[transition-state theory on rev-vdW-DF2//r²SCAN+rVV10] α-AlF₃(011̄2) plus one AlF₃ unit, ligand transfer F* + AlCl(CH3)2 → CH3* + AlFCl(CH3), which hands CH3 to the added Al atom (originally bonded to 5 F), in-plane supercell area: 1.92 nm2 (remark: r2SCAN+rVV10 missed its lab check on barriers; a higher saddle may lie on the way; the barrier may be largely the molecule's release from another site; the products lie above the transition state): lg(k/s⁻¹) at 150 °C, reactant already adsorbed = -8.4, lg(k/s⁻¹) at 250 °C, reactant already adsorbed = -4.3, lg(k/s⁻¹) at 350 °C, reactant already adsorbed = -1.5
[transition-state theory on r²SCAN+rVV10] otherwise hydrogen-terminated Si(111) surface, reaction Br* + H* → HBr(g) (recombinative desorption) at two neighbouring top atoms (Si-Br and Ge-H), 1.15 nm² simulation cell (remark: this method missed its lab check on barriers; a state with two lone dangling bonds may have a lower, spin-polarized form; the products lie above the transition state; the saddle may be that of another motion): log10 of the rate constant in s⁻¹ at 400 °C = -6.1, log10 of the rate constant in s⁻¹ at 600 °C = -1.4, log10 of the rate constant in s⁻¹ at 800 °C = 1.5, log10 of the rate constant in s⁻¹ at 1000 °C = 3.5